DFT results

Crystal, Space group, Method, Valence-band-edge spin splitting calculated with r²SCAN [meV], "α_R (VBM, r2SCAN) [eV Å]", r2SCAN share of the spin texture along one axis near the VBM [%], r²SCAN-calculated overall uniaxial share of spin polarisation at the valence band edge [%], Conduction-band-edge spin splitting calculated with r²SCAN [meV]
Fr2AgAsBr6, P4mm, r²SCAN with spin-orbit coupling, 0.000, 0.08, 50, 50, 1